First-principles data

| Formula | Space group | Method | Result |
|---|---|---|---|
| C₃H₆BiI₂NS₂ | C2/c | r2SCAN+rVV10 | elastic constant (C46) 0.7 GPa |
| half-Heusler ScPdBi | - | r²SCAN | mean Bader charge (Sc) 1.60 e; mean Bader charge (Pd) -1.16 e; mean Bader charge (Bi) -0.44 e |